Simulation summary

* Ag-Cu compound AgCu in P4/nmm, #129: r²SCAN+D3(BJ) (remark: doubtful: it includes the strain energy of another functional's geometry) enthalpy of formation 0.06 eV per atom
* InAlPSb in P21/m, #11: r²SCAN+SOC enthalpy of formation -0.15 eV per atom